First-principles data

Calculations on RuSr₂BaSb₂O₆ (space group No. 156) (+3% biaxial strain in the (0001) plane) with DFT (LDA) yield a computed band gap of 0.0 eV.